compound & symmetry & system & method & mean nearest-neighbour (NN) spacing [Å] & mean Cu-site bond distance (CN = 12) [Å] \\
\hline
NbCu2 & Immm & in the unit cell of NbPd2 & DFT (r2SCAN) & 2.747 & 2.799 \\